First-principles data

Calculations on an N atom (in C6H18HfN3; bonded to 2 H and Hf; accepting an H bond from N) of the adsorbed product of the step N-Hf(NEtMe)3* + NH3 → N-Hf(NH2)(NEtMe)2* + HNEtMe (earlier: Hf(NEtMe)4 binds at N-H and loses NEtMe as HNEtMe) on β-Si3N4(0001) (6.0 NH2/nm², 6.0 NH/nm²) (coverage 0.67 per nm²) with r2SCAN+rVV10 (remark: the product may have lower forms) yield a N–H bond length of 1.01 Å, a N–Hf bond length of 2.10 Å, a H-to-acceptor distance in the hydrogen bond received from nitrogen of 2.08 Å and a Δz above the uppermost heavy atom of the adsorbate-free surface of 2.2 Å.